Co4Mn2GaSi (cobalt manganese gallium silicide) [P4/mmm], periodic 1/1 multilayer by r2SCAN meta-GGA => calculated band gap 0.0 eV
HgSnSe (mercury tin selenide) [Cmme] by AM05 => calculated band gap 0.0 eV